We ran r2SCAN on In3Pt2PdMg3 in #189 and found that its width of the energy range where the principal components of Re ε differ in sign is 0.00 eV and its average interband dielectric loss factor ε″ over the 800–2500 nm band is 44.